First-principles data

| Formula | System | Theory | Remark | Calculated gap of the thin slab with its surface states (before the step) [eV] | Calculated gap of the thin slab with its surface states (at the transition state) [eV] | Calculated gap of the thin slab with its surface states (with the products adsorbed) [eV] |
|---|---|---|---|---|---|---|
| H-terminated Si(110) (one H per surface Si atom) | etch step (*Si)(*SiH)2Si(OH) + HF(g) → (*Si)(*SiH)SiF(OH) + *SiH2 (HF breaking the Si-Si chain bond), computational cell spanning 1.25 nm² in the surface plane | r²SCAN+rVV10 | its k-points omit Γ, so the gap may be too wide | 2.07 | 2.05 | 2.05 |